Calculated properties

When Tl2PbSnI6 (P4/mmm) is calculated with DFT-PBE, the cell volume per atom is 49.9 Å³ per atom.
We ran DFT-PBEsol on Hg₅S₃SeTe (R3m, no. 160) and found that its ρ_calc is 7.766 g/cm3, its mean nearest-neighbour distance is 2.592 Å, its lattice parameter a is 4.283 Å, its unit-cell parameter c is 52.72 Å and its average distance from the Hg site to its 4 nearest neighbors is 2.631 Å.
When CoRuAl₂ (P4/mmm, no. 123) is calculated with MACE-MPA-0 (machine-learned potential) (remark: without LO-TO splitting), the highest optical phonon frequency at Γ is 356 cm-1.
When a sheet of GeSb2SeTe3 is calculated with DFT-HSE06 (remark: doubtful), the electron affinity is 5.16 eV.
We ran DFT (LDA) on SnSb₂Se₂Te₂ (R3m, no. 160) and found that its cell volume per atom is 28.2 Å³ per atom.
We ran DFT-PBEsol on K2TaNbO6 (Fm-3m) and found that its effective mass of electrons is 0.39 m0.
We ran DFT-PBEsol on YInAlN₃ (P3m1, no. 156) and found that its cell volume per atom is 11.7 Å³ per atom.
When Ga₈P₃NAs₄ (R3m, no. 160) is calculated with GFN1-xTB (tight binding), the C44 is 30.21 GPa, the νH is 0.278, the empirically predicted hardness HV is 5.034 GPa, the longitudinal acoustic velocity (polycrystalline average) is 4.877 km/s, the polycrystalline transverse sound velocity is 2.704 km/s and the elastic Debye temperature θD is 320.3 K.